DFT results

## cubic PtAl2 (Fm-3m), O at an interstitial site, O2 partial pressure of 1 bar, provided no compound precipitates
DFT (r2SCAN) results
remark: not checked against measurements; the lowest interstitial has a host atom off its site, which may take a high barrier to reach; in the undisturbed crystal it would dissolve less, bind to vacancies more strongly and perhaps move faster; beyond the dilute limit, so only a formal value
log10 of the oxygen solubility (atoms per host atom) at 100 °C: 28.2
log10 of the oxygen solubility (atoms per host atom) at 400 °C: 14.2
log10 of the oxygen solubility (atoms per host atom) at 800 °C: 7.8

## TaSi2 (P6222), interstitial O, under 1 bar each of H2O and H2, if no compound forms
DFT (r2SCAN) results
remark: not checked against measurements
log10 of the oxygen solubility (atoms per host atom) at 100 °C: -32.3
log10 of the oxygen solubility (atoms per host atom) at 400 °C: -18.8
log10 of the oxygen solubility (atoms per host atom) at 800 °C: -12.4